First-principles data

r2SCAN+D3(BJ) run on As1 P5 [#8], 2D slab, thickness of 3 layers finished: hole mass (harmonic mean over directions) = 0.326 m_e
DFT-r2SCAN run on CuNiO2 [P63/mmc], Co substituting for Ni, 1 in 8 finished: lattice constant a = 2.906 Å, lattice constant c = 11.25 Å, mean distance from the doped site to its 6 nearest neighbours = 1.905 Å, change in volume per atom = -0.596 %